DFT results

ordered Mo₀.₅W₀.₅Pt₂Si₃ (Pm) | optB86b-vdW | density of states N(E) averaged over approximately EF ± 0.4 eV: 0.219 states/eV per atom
CaMgZn₂Al₂ (P-3m1) | hybrid DFT (HSE06) | density of states N(E) averaged over approximately EF ± 0.4 eV: 0.312 states/eV per atom
HfPtGa₆ (R-3m), Ta substituting for Hf, 12.5% Ta | mBEEF | density of states N(E) averaged over approximately EF ± 0.4 eV: 0.286 states/eV per atom
NiAs-type aluminum arsenide (P6₃/mmc), Ge substituting for As, 1 in 36 | optPBE-vdW | density of states N(E) averaged over approximately EF ± 0.4 eV: 0.252 states/eV per atom
Hf₃SnSe₆Te₂, Br substituting for Te (next to 3 Hf) in a sheet, 1 in 6 | DFT-PBEsol | density of states N(E) averaged over approximately EF ± 0.4 eV: 0.184 states/eV per atom
MoSi2-type Cr₂Al, Sc substituting for Al, 1 in 9 | rSCAN | density of states N(E) averaged over approximately EF ± 0.4 eV: 0.741 states/eV per atom
Ag₆Sn₅ (C2/c) | DFT (r2SCAN) | density of states N(E) averaged over approximately EF ± 0.4 eV: 0.356 states/eV per atom
V₃Mo₂Al (P4/mmm) | DFT (r2SCAN) | density of states N(E) averaged over approximately EF ± 0.4 eV: 0.806 states/eV per atom